{"compound": "MoO2Br2 adsorbed on Mo(110) precovered with 10.7 H per nm²", "system": "1.12 nm² cell", "method": "rev-vdW-DF2", "remark": "this method missed its lab check on clean surfaces; it may split as it lands", "binding energy to the surface (negative if bound) [eV]": -4.37, "E_ads − E_ads(clean surface), positive if weaker [eV]": 1.06}
{"compound": "H2S adsorbed on the clean RuAl(110) surface", "system": "molecularly adsorbed at 1.00 per nm²", "method": "rev-vdW-DF2", "remark": "the same calculation in r2SCAN+rVV10 missed its lab check; at best metastable, as a reacted form is lower in r2SCAN+rVV10", "ΔE_ads (negative means binding) [eV]": -1.14}